r2SCAN run on FeInRh2 (Fm-3m) finished: density = 10.46 g/cm^3, energy above the convex hull of competing phases = 18 meV atom⁻¹, atomisation energy per atom = 4.84 eV per atom, electronic density of states at the Fermi level N(E_F) = 1.02 per eV per atom
r2SCAN run on BiLaSiV3 (Amm2) finished: density = 7.12 g/cm^3, energy above the convex hull of competing phases = 303 meV atom⁻¹, atomisation energy per atom = 4.62 eV per atom, electronic density of states at the Fermi level N(E_F) = 0.66 per eV per atom
r2SCAN run on Ba2Nb2O5 (P4/nmm) finished: density = 6.51 g/cm^3, energy above the convex hull of competing phases = 43 meV atom⁻¹, atomisation energy per atom = 6.33 eV per atom, electronic density of states at the Fermi level N(E_F) = 0.23 per eV per atom
r2SCAN run on TaMo4C (I4/mmm) finished: density = 11.25 g/cm^3, energy above the convex hull of competing phases = -7 meV atom⁻¹, atomisation energy per atom = 6.59 eV per atom, electronic density of states at the Fermi level N(E_F) = 0.39 per eV per atom